Computed values

Q: What does r²SCAN give for N on the C site next to the H interstitial (N_C–H_i) in 4H-silicon carbide in #186 (4H polytype, charge 0, Cs symmetry, atom: the defect's N, with 4 Si and 1 H as neighbours)?
A: The on-site force constant along the stiffest axis (all other atoms fixed) is 22.2 eV/Å², the middle eigenvalue of the on-site force-constant matrix with all other atoms held fixed is 21.9 eV/Å² and the smallest eigenvalue of the on-site force-constant matrix with all other atoms held fixed is 15.9 eV/Å².

Q: What does r²SCAN give for F on the O site next to Ti on the Hf site (F_O–Ti_Hf) in zircon-type hafnium orthosilicate (charge +1, Cs symmetry, atom: the defect's F, with 1 Si and 1 Hf as neighbours)?
A: The on-site force constant along the stiffest axis (all other atoms fixed) is 27.6 eV/Å², the middle eigenvalue of the on-site force-constant matrix with all other atoms held fixed is 5.95 eV/Å² and the smallest eigenvalue of the on-site force-constant matrix with all other atoms held fixed is 3.39 eV/Å².